HfTa2VC3 (R3m); OFR2; DOS within ~0.2 eV of EF 0.642 states/eV per atom
Zr3TiO8 (P-43m), biaxial ε∥ = -2.4%, (001) plane; DFT-HSE06 (remark: doubtful); effective mass of electrons 2.17 m_e
C10H18Br2N4Te2Sn (P-1); rVV10; mean atomic volume 12.2 Å³/atom
SnGe11 (C222), biaxial ε∥ = -1.5%, (010) plane; PET-OMat-S (machine-learned potential); mean atomic volume 24.5 Å³/atom
V3Cr3RhGa (R3), in the unit cell of V3Mo3RhGa; DFT-r2SCAN (remark: doubtful); calculated band gap 0.00 eV
TiAu2Zn (P4/mmm); DFT-r2SCAN; lowest ω_opt(Γ) (< 0 if imaginary) 68.01 cm⁻¹
C8H9IN2O3 (P-1); r2SCAN+D4; effective mass of electrons 3.30 m_e
LaYRu2CSi2 (Cm); PET-OMat-S (machine-learned potential); bulk modulus B 109 GPa
Zr2CoRh (Cmmm); WC (remark: doubtful: it includes the strain energy of another functional's geometry); formation energy -0.52 eV/atom
BaSiP2O8 (C2/m), biaxial ε∥ = -1.6%, (001) plane; DFT-HSE06; unit-cell edge length a 7.839 angstrom; unit cell dimension b 4.875 angstrom; unit-cell edge length c 7.730 angstrom; volumetric mass density 4.008 g/cc; average distance from each atom to its closest neighbor 1.637 angstrom; minimum first-shell distance around Ba 2.745 angstrom
Zr3IrCoNiAl3 (P-62m); DFT-PBEsol; formation energy -0.74 eV/atom
Cd5Hg3S8 (P3m1), P3m1 ordering, 25% unlike pairs; TPSSh; calculated band gap 1.08 eV
C4H5N3O2 (P1), under uniaxial strain of -1% in the [010] direction; DFT (LDA); calculated band gap 2.28 eV
TaCoRu (P63/mmc); DFT-PBEsol; mean atomic volume 13.4 Å³/atom
InGaB2As4 (P1); DFT-r2SCAN; mean atomic volume 19.2 Å³/atom
YIn4 (P2_1/m); PET-OMat-S (machine-learned potential); lowest ω_opt(Γ) (< 0 if imaginary) 27.87 cm⁻¹